{"compound": "OH-terminated amorphous HfO2 (6.7 OH nm⁻²)", "system": "reaction [CHO2]* + Hf(NMe2)4 → NMe2* + [CHO2]Hf(NMe2)3* (Hf(NMe2)4 = tetrakis(dimethylamido)hafnium) at a full inhibitor layer of HCOOH (bound by HCOOH + OH* → CHO2* + H2O; 6.7 per nm²), less one molecule per cell,, lateral cell area: 1.19 nm²", "method": "ωB97M-V//r2SCAN+rVV10", "remark": "not checked against measurements; from a constrained structure, not a true saddle; one patch of a glass that a learned potential made", "transition-state energy relative to the separated reactants [eV]": -1.56}
{"compound": "bare (110) face of tungsten", "system": "reaction Si2Cl6 → Si2Cl5* + Cl* at a full inhibitor layer of butanethiol (bound by BuSH → C4H9S* + ½ H2; 6.1 per nm²), lateral cell area: 1.48 nm²", "method": "r2SCAN+rVV10", "remark": "not checked against measurements; from a constrained structure, not a true saddle; the inhibitors move aside, over an unknown barrier", "transition-state energy relative to the separated reactants [eV]": 6.53, "transition-state energy relative to the adsorbed state [eV]": 6.86, "transition-state energy difference between the inhibited and uninhibited surfaces (inhibited − uninhibited, each at its best site) [eV]": 7.24}